First-principles data

r²SCAN predicts that Ra3Al2O6 (P-1) has a formation enthalpy of -3.01 eV/atom.
GGA-PBEsol predicts that Na4Al3Si3O12(O2) (C2) has a formation enthalpy of -2.52 eV/atom.
r²SCAN+U predicts that Cs2NiO3 (C2/c) has a formation enthalpy of -1.12 eV/atom.
r²SCAN gives Cs2MgI2Cl4 (P4/mmm) a formation enthalpy of -1.75 eV/atom.
r²SCAN+rVV10 gives Pt2SeBr2 (I41/amd) a formation enthalpy of -0.19 eV/atom.
r²SCAN+rVV10 gives RbPaS3 (I4/mcm) a formation enthalpy of -1.80 eV/atom.
r²SCAN gives Pd3Ge (Cmcm) a formation enthalpy of -0.42 eV/atom.
r²SCAN predicts that Zr2Pd2In (P42/mnm) has a formation enthalpy of -0.73 eV/atom.